{"compound": "h-BN", "space_group": "P6₃/mmc, No. 194", "system": "manganese incorporated on the boron sublattice (Mn_{B})", "method": "DD-RSH-CAM", "remark": "a charge may not be stable; this method missed its lab check", "minimum stable charge q_min [e]": -2}